Simulation summary

orthorhombic ZrTiGe (space group Ima2, No. 46), at the lattice parameters of TiNbGe by r2SCAN => resistivity at 300 K 21.7 μΩ cm
monoclinic Al6ZnSr2 (space group C2/m, No. 12), at the lattice parameters of Ca2ZnAl6 by PBEsol => resistivity at 300 K 18.1 μΩ cm
hexagonal Hf2Se (space group P6_3/mmc, No. 194) by PBEsol => resistivity at 300 K 55.5 μΩ cm
tetragonal InPt2Mg (space group P4/mmm, No. 123) by PBEsol => resistivity at 300 K 3.7 μΩ cm
cubic Ag (space group Fm-3m, No. 225), (111) in-plane biaxial strain of +3%, no out-of-plane cell relaxation by PBEsol => resistivity at 300 K 2.1 μΩ cm [experiment: unstrained Ag (Fm-3m): resistivity 1.59 μΩ cm (DC)]
orthorhombic Al7Cu (space group Fmmm, No. 69) by r2SCAN => resistivity at 300 K 4.7 μΩ cm
PtPd3 (space group Cmmm) by r2SCAN => resistivity at 300 K 11.1 μΩ cm
MoTa2VC3 (space group R3m) by r2SCAN => resistivity at 300 K 66.8 μΩ cm
trigonal In3Ni2 (space group P-3m1, No. 164) by PBEsol => resistivity at 300 K 7.1 μΩ cm
cubic MoTa3 (space group Fm-3m, No. 225) by r2SCAN => resistivity at 300 K 10.9 μΩ cm
tetragonal PtMoHf2 (space group P4/mmm, No. 123) by r2SCAN => resistivity at 300 K 16.9 μΩ cm
TiNbZn (space group Imm2) by r2SCAN => resistivity at 300 K 31.0 μΩ cm
WAl (space group Fd-3m) by r2SCAN => resistivity at 300 K 23.2 μΩ cm
tetragonal CuSc2Si2 (space group P4/mbm, No. 127) by r2SCAN => resistivity at 300 K 34.5 μΩ cm
Ti6InSn (space group P-6m2), on the lattice of Ti6InGe by PBEsol => resistivity at 300 K 75.9 μΩ cm
tetragonal CuIrNb2 (space group P4/mmm, No. 123) by r2SCAN => resistivity at 300 K 33.1 μΩ cm